| Crystal | System | Functional | Remark | Result |
|---|---|---|---|---|
| a-Ag–Sb–Te–Se (15 at.% Ag, 21 at.% Sb, 56 at.% Te and 8 at.% Se) | - | r2SCAN+rVV10 | a learned potential made the glass; this method failed its lab check; its conductivities tend to be low | kAF (T = 100 K) 0.163 W m⁻¹ K⁻¹; kAF (T = 150 K) 0.170 W m⁻¹ K⁻¹; kAF (T = 200 K) 0.172 W m⁻¹ K⁻¹; kAF (T = 250 K) 0.173 W m⁻¹ K⁻¹; kAF (T = 400 K) 0.175 W m⁻¹ K⁻¹; kAF (T = 500 K) 0.175 W m⁻¹ K⁻¹ |
| a-InSiOx (In:Si = 80:20) | - | r2SCAN+rVV10 | a learned potential made the glass | density ρ 5.97 g/cc |
| a-Nb₀.₁₉Ti₀.₁₂Ta₀.₀₆Te₀.₆₃Ox | - | r2SCAN+rVV10 | a learned potential made the glass; this method failed its lab check; its conductivities tend to be low | thermal conductivity at room temperature from Allen-Feldman theory 0.625 W m⁻¹ K⁻¹; thermal diffusivity D at room temperature 0.293 mm²/s |
| a-Ge–Te–Se (48 at.% Ge, 15 at.% Te and 37 at.% Se) | - | r2SCAN+rVV10 | a learned potential made the glass | density ρ 5.020 g/cc; elastic modulus (E) 29.320 GPa; mean coordination number (MCN) 3.000; mean bond distance 2.560 Å; formation energy relative to the pure elements -0.072 eV atom⁻¹ |
| amorphous silicon-oxygen (33.3 at.% Si and 66.7 at.% O) | vacant O site, avg. over sites | HSE06 | this method failed its lab check; a learned potential made the glass; HSE06 spreads holes too much in silica | effective electron–electron correlation energy U (charge state +1) -1.25 eV; effective electron–electron correlation energy U (charge state 0) 5.58 eV; effective electron–electron correlation energy U (charge state -1) -0.43 eV |
| Co–Mo–B–P metallic glass (71 at.% Co, 6 at.% Mo, 5 at.% B and 18 at.% P) | - | r2SCAN | a learned potential made the glass; this method failed its lab check | κph at room temperature 0.83 W m⁻¹ K⁻¹ |
| amorphous W77Cu23 | - | r2SCAN | a learned potential made the glass; some cells are partly ordered | specific heat capacity in the harmonic approximation at 500 K 0.157 J/g·K; specific heat capacity in the harmonic approximation at 600 K 0.158 J/g·K |
| amorphous Fe55B25Al20 | - | r2SCAN | a learned potential made the glass | specific heat capacity in the harmonic approximation at 500 K 0.595 J/g·K; specific heat capacity in the harmonic approximation at 600 K 0.608 J/g·K |
| a-Si:H (43 at.% H, ρ = 1.769 g/cm³) | - | r2SCAN+rVV10 | a learned potential made the glass; this method failed its lab check; its conductivities tend to be low | thermal conductivity at room temperature from Allen-Feldman theory 0.418 W m⁻¹ K⁻¹; thermal diffusivity D at room temperature 0.256 mm²/s |
| amorphous Hf52Al48 oxide | - | r2SCAN with HSE06's shift | a learned potential made the glass | calculated Tauc gap 5.873 eV; refractive index at 633 nm 1.926 |
| amorphous La51Si34Al9Sc6 oxide | - | a learned potential | - | density ρ 4.749 g/cc; atomic density (N) 68.041 atoms/nm³; mean coordination of the cations 5.800 |
| a-Hf-Mg-O-N (cation ratio Hf:Mg = 93:7, N/(N+O) = 0.23) | - | r2SCAN+rVV10 | a learned potential made the glass | density ρ 9.463 g/cc; elastic modulus (E) 148.633 GPa; average cation coordination 6.019; mean bond distance 2.118 Å; formation energy relative to the pure elements -3.196 eV atom⁻¹ |